Calculated properties

compound & space group & functional & average DOS within approximately ±0.2 eV of the Fermi level [states/eV per atom] \\
\hline
YGeS & P4/nmm & r²SCAN+SOC & 0.298 \\